Simulation summary

Crystal	Symmetry	System	Method	Remark	ω_max(Γ) [cm-1]
Nb7Pt	I4/mmm	same cell size and shape as V7Pt	DFT-HSE06	without LO-TO splitting	360
CoInSb	F-43m	-	DFT-PBEsol	without LO-TO splitting	181
alpha-diplatinum silicide	-	[001] axis strained uniaxially by +1%	DFT-r2SCAN	without LO-TO splitting	330
CdZn4STe4	I-4	-	DFT-PBEsol	without LO-TO splitting	283